crystal, space group, case, functional, remark, result
Ag1 F6 Re1, R-3, "point defect Tc_Re, 1/4 substitution", GGA-PBEsol, doubtful: two programs disagree under PBEsol, substitution energy -0.1 eV
Nb1 Sn2, I4/mcm, "(101) surface plane, 10.8 Å slab", GGA-PBEsol, -, surface energy 1.2 J/m²